DFT results

Crystal; Symmetry; Method; Result; experimental value
monoclinic Cu₂CdSnTeSe₃; Cm, No. 8; r2SCAN+rVV10; "ρ 5.87 g/cm³; energy relative to competing phases 21 meV atom⁻¹; crystal binding energy relative to isolated atoms 3.32 eV atom⁻¹"; -
rhombohedral La₆WO₁₂; R3̄, No. 148; r2SCAN+rVV10; "ρ 6.66 g/cm³; energy relative to competing phases -9 meV atom⁻¹; crystal binding energy relative to isolated atoms 7.11 eV atom⁻¹"; -
MnV2O4; Fd-3m; r²SCAN; "ρ 4.83 g/cm³; energy relative to competing phases -36 meV atom⁻¹; crystal binding energy relative to isolated atoms 5.90 eV atom⁻¹"; density 4.76 g/cm³ (cubic spinel, pycnometry)
orthorhombic RbBaTaS₄; Pnma, No. 62; r2SCAN+rVV10; "ρ 4.33 g/cm³; energy relative to competing phases -28 meV atom⁻¹; crystal binding energy relative to isolated atoms 5.12 eV atom⁻¹"; -
Ag5In2Cl12; C2/m; HSEsol; "ρ 4.37 g/cm³; energy relative to competing phases 28 meV atom⁻¹"; -
orthorhombic PrZnSn; Pnma, No. 62; r²SCAN; "ρ 7.33 g/cm³; energy relative to competing phases 100 meV atom⁻¹; density of states at the Fermi level 0.50 per eV per atom"; -
monoclinic Cs₂PaF₇; C2/c, No. 15; r²SCAN; "ρ 5.67 g/cm³; energy relative to competing phases -25 meV atom⁻¹; crystal binding energy relative to isolated atoms 5.16 eV atom⁻¹"; -
scheelite-type BaMoO₄; -; r²SCAN; "ρ 4.91 g/cm³; energy relative to competing phases -116 meV atom⁻¹; crystal binding energy relative to isolated atoms 5.93 eV atom⁻¹"; density 4.975 g/cm³ (scheelite)